We ran r²SCAN on substitutional Nb on the Si site at the C-core 30° Shockley partial in SiC (silicon carbide) [F-43m, #216] (Burgers vector 1/6⟨112⟩, line along ⟨110⟩, glide plane (111), core structure: glide set, with its core atoms paired along the line, one defect per 12.3 Å of line) and found that its shortest bond length of Nb at the dislocation core in the +1 charge state is 1.99 Å, its Löwdin charge on Nb at the dislocation core in charge state +1 is 1.23 e, its lowest-energy site to core center distance (q = +1) is 2.7 Å and its Voronoi excess volume, before segregation, of its most favourable core site at charge +1 is 4.5 %.